DFT results

According to r2SCAN ΔSCF on r2SCAN+rVV10 geometries, a surface W atom (bonded to H and 10 W, and to Si of the adsorbate; level with the adsorbate-free surface's top heavy atom; one of 2 alike) beside reacted SiH2(NEt2)2 (split into C8H21N2Si (on W) and H (on W)) on clean W(110) surface (surface coverage 0.67 nm⁻²) (remark: its lab check passed, but had no case like this; other products may be lower) has a core-level W 4f7/2 binding energy (from the Fermi level, calibrated to one measured line) of 31.10 eV, a core-level W 4f7/2 binding-energy shift (relative to the substrate's own line) of -0.30 eV, an initial-state part of the W 4f7/2 shift (relative to the substrate's own line) of -0.22 eV and a final-state (screening) part of the W 4f7/2 shift (relative to the substrate's own line) of -0.08 eV.